- YH2Cl (P6/mmm, No. 191), neutral native Y interstitial, 32-atom supercell, referenced to the pure elements: PBEsol E_form 0.26 eV
- Fe3Al4 (I4/mmm), (100) surface, 4.5 Å film: LDA+SOC WF 4.44 eV
- Ra2TeF2 (I4/mmm, No. 139), Sb-for-Te substitution, 1 in every 5 substituted: r2SCAN cell length a 4.500 Å, unit-cell edge length c 14.55 Å, change in cell volume per atom 0.706 %
- Sc6Se5S (C2/m, No. 12), (010) slab, thickness t = 17.1 Å: LDA (remark: doubtful: it includes the strain energy of another functional's geometry) surface energy 1.01 J/m2
- MgCd3SeTe3 (Amm2), S substituting for Se, 1 in 4: HSE06 (remark: doubtful: it includes the strain energy of another functional's geometry) substitutional energy 0.16 eV
- Pb5GeSe6 (P-62m, No. 189): HSE12s calculated bandgap energy 0.27 eV
- Ca-Cd-Bi compound Ca2CdBi2 (Cmc2_1, No. 36), (100) slab, thickness t = 4.7 Å: HSE06 calculated bandgap energy 0.96 eV
- Ge2Bi2Se5 (P-3m1), sheet, 2 layers: HSE06 ionization potential 5.65 eV
- Mo3B2 (molybdenum boride) (P4/mbm, No. 127), Zn-for-Mo substitution (6-fold site), 1 in every 18 substituted: r2SCAN average DOS within approximately ±0.4 eV of the Fermi level 0.458 states/eV per atom
- CaZn3Ge2 (calcium zinc germanide) (C2/m, No. 12), (110) slab, thickness t = 7.8 Å: PBEsol surface energy 0.80 J/m2
- Ga3AlPAs3 (P3m1, No. 156), (11-20) slab, thickness t = 5.9 Å: PBEsol calculated bandgap energy 0.83 eV
- MgCd2Zn3Se6 (magnesium cadmium zinc selenide) (P3m1, No. 156), neutral Se monovacancy (site 5 of 6), 36 atoms/cell: DD-RSH-CAM calculated widest DOS gap near the Fermi level EF 2.084 eV, calculated energy of the lowest unoccupied state relative to the highest occupied state 2.084 eV